Task: estimate the r2SCAN+rVV10 result for the reaction 1/2 I2(g) → I(surface) on initially unpassivated copper (110) surface with iodine adsorbed to an areal density of 1.4 atoms/nm² (0.72 nm² cell) (remark: this method missed its lab check).
Answer: ΔE$_r$ averaged over coverage from 0 to this value -2.26 eV